DFT results

Pca2₁ HfO2 with 6.25% Gd on cation sites, compensated by vacancies on 1.56% of O sites, (111) film at 0% biaxial strain, one quasi-random Hf30Gd2O63 cell, single domain, axis 1 the long one and 3 along the polarization as counted from fluorite by r2SCAN (remark: not checked against measurements) -> elastic constant C11 362 GPa, elastic constant C22 392 GPa, elastic constant C33 390 GPa, elastic constant C23 128 GPa, elastic constant C13 108 GPa, elastic constant C12 141 GPa
wurtzite Al0.75Sc0.25N co-doped with Mg (2.08% of cation sites) and Zr (2.08% of cation sites), stress-free, one quasi-random Al34Sc12ZrMgN48 cell, single domain by HSE06 (remark: not checked against measurements) -> elastic constant C11 324 GPa, elastic constant C12 146 GPa, elastic constant C13 129 GPa, elastic constant C33 239 GPa, elastic constant C44 105 GPa
Pca2₁ Hf0.5Zr0.5O2 with 6.25% Al on cation sites, compensated by vacancies on 1.56% of O sites, (111) film at -1% biaxial strain, one quasi-random Hf15Zr15Al2O63 cell, single domain, axis 1 the long one and 3 along the polarization as counted from fluorite by LDA (remark: not checked against measurements) -> elastic constant C11 388 GPa, elastic constant C22 410 GPa, elastic constant C33 406 GPa, elastic constant C23 144 GPa, elastic constant C13 133 GPa, elastic constant C12 160 GPa
wurtzite Al0.75Sc0.25N doped with Be on 18.8% of cation sites and charge-compensated by vacancies on 6.25% of the N sites, stress-free, one quasi-random Al27Sc12Be9N45 cell, single domain by HSE06 (remark: not checked against measurements) -> elastic constant C11 269 GPa, elastic constant C12 132 GPa, elastic constant C13 120 GPa, elastic constant C33 178 GPa, elastic constant C44 103 GPa
wurtzite AlN co-doped with Sr (12.5% of cation sites) and Ti (12.5% of cation sites), stress-free, one quasi-random Al36Sr6Ti6N48 cell, single domain by r2SCAN+rVV10 (remark: not checked against measurements) -> elastic constant C11 290 GPa, elastic constant C12 133 GPa, elastic constant C13 107 GPa, elastic constant C33 280 GPa, elastic constant C44 85 GPa
wurtzite GaN with Zn on 4.17% of the cation sites and Ta on 2.08% of the cation sites, stress-free, one quasi-random Ga45Zn2TaN48 cell, single domain by HSE06 (remark: not checked against measurements) -> elastic constant C11 355 GPa, elastic constant C12 133 GPa, elastic constant C13 99 GPa, elastic constant C33 381 GPa, elastic constant C44 96 GPa
wurtzite Al0.67Sc0.33N containing 16.7 at.% yttrium relative to total cations, (0001) film at -3% biaxial strain, one quasi-random Al24Sc16Y8N48 cell, single domain by LDA (remark: not checked against measurements) -> elastic constant C11 260 GPa, elastic constant C12 161 GPa, elastic constant C13 140 GPa, elastic constant C33 200 GPa, elastic constant C44 71 GPa
polar orthorhombic (Pca21) Hf0.5Zr0.5O2 with Sc on 6.25% of the cation sites and compensating vacancies on 1.56% of the O sites, (111) film at 0% biaxial strain, one quasi-random Hf15Zr15Sc2O63 cell, single domain, axis 1 the long one and 3 along the polarization as counted from fluorite by PBEsol (remark: not checked against measurements) -> elastic constant C11 367 GPa, elastic constant C22 377 GPa, elastic constant C33 378 GPa, elastic constant C23 128 GPa, elastic constant C13 115 GPa, elastic constant C12 148 GPa
wurtzite AlN co-doped with Be (4.17% of cation sites) and Hf (4.17% of cation sites), stress-free, one quasi-random Al44Be2Hf2N48 cell, single domain by HSE06 (remark: not checked against measurements) -> elastic constant C11 386 GPa, elastic constant C12 140 GPa, elastic constant C13 116 GPa, elastic constant C33 350 GPa, elastic constant C44 118 GPa
HfO2 (Pca2₁) doped with Ce at 25% of the cation sublattice, stress-free, one quasi-random Hf24Ce8O64 cell, single domain, axis 1 the long one and 3 along the polarization as counted from fluorite by r2SCAN+rVV10 (remark: not checked against measurements) -> elastic constant C11 345 GPa, elastic constant C22 391 GPa, elastic constant C33 382 GPa, elastic constant C23 147 GPa, elastic constant C13 127 GPa, elastic constant C12 151 GPa
Lu- and Ta-codoped o-Hf0.5Zr0.5O2 (Pca2₁), Lu at 12.5% and Ta at 12.5% of the cation sublattice, stress-free, one quasi-random Hf12Zr12Lu4Ta4O64 cell, single domain, axis 1 the long one and 3 along the polarization as counted from fluorite by LDA (remark: not checked against measurements) -> elastic constant C11 400 GPa, elastic constant C22 395 GPa, elastic constant C33 373 GPa, elastic constant C23 134 GPa, elastic constant C13 127 GPa, elastic constant C12 163 GPa
Si/C co-substituted wurtzite Al0.67Sc0.33N (2.08% of cation sites Si, 2.08% of anion sites C), stress-free, one quasi-random Al31Sc16SiCN47 cell, single domain by HSE06 (remark: not checked against measurements) -> elastic constant C11 317 GPa, elastic constant C12 151 GPa, elastic constant C13 134 GPa, elastic constant C33 209 GPa, elastic constant C44 106 GPa